DFT-PBEsol gives Re at the Cu(111)/TiN(111) coincidence interface with Ti-terminated TiN (area per solute 0.66 nm², supercell with 4:3 surface cells, rotation angle 30°, in-plane strains in TiN of -2.4% and -2.4%) (remark: not checked against measurements; an idealized interface, with no sites tried inside the TiN) an energy change on moving the solute from a substitutional site in bulk Cu to the most stable segregation site of -1.05 eV. DFT-r2SCAN gives Pd at the Σ7 (321)[-111] symmetric tilt grain boundary in fcc Cu (substituting for Cu 3.0 Å from the boundary plane, one solute atom per 0.96 nm²) (remark: this method missed its lab check) an E$_{seg}$ vs. substitutional solute in bulk Cu (E$_{seg}$ < 0: segregation favored) of -0.09 eV. RPBE+D4 gives In at the coincidence interface between Cu(111) and bilayer graphene (one solute in every 0.66 nm², 12:13 surface cells coincident, 16.1° twist, graphene lattice strained by -1.5% and -1.5%) (remark: not checked against measurements; an idealized interface, with no sites tried inside the graphene) an energy change on moving the solute from a substitutional site in bulk Cu to the most stable segregation site of -1.13 eV.